Computed values

a-InGaZnO$_{4}$ at a low density of 5.24 g/cm³, O atom (of a hydroxyl; neighbours Ga at 1.88 Å (which has 4 O), Zn at 1.93 Å (4 O); H at 1.005 Å; 1.0 Å from the defect) at interstitial H (charge +1; as a hydroxyl; nearest metals Ga at 2.5 Å, Zn at 2.5 Å, Zn at 2.9 Å, In at 3.1 Å and In at 3.4 Å)
functional: r²SCAN
remark: such values missed their lab check; a learned potential made the glass
¹⁷O quadrupole coupling constant (C_Q): 6.98 MHz
asymmetry parameter η of the electric field gradient tensor: 0.41